Calculated properties

RPBE on r2SCAN geometries predicts that Y diffusion by exchange with a vacancy in orthorhombic molybdenum carbide (Mo2C) (Pbcn, No. 60) (Mo-site substitution plus Mo vacancy, a < c < b cell convention, element-rich limits at the elemental phases or spontaneous vacancy onset, ignoring other compounds) (remark: the same calculation in r2SCAN missed its lab check; diffusion in real samples may be far faster) has a diffusion activation energy at the equilibrium vacancy concentration under Mo-rich conditions of 4.83 eV and a diffusion activation energy at the equilibrium vacancy concentration under C-rich conditions of 4.55 eV.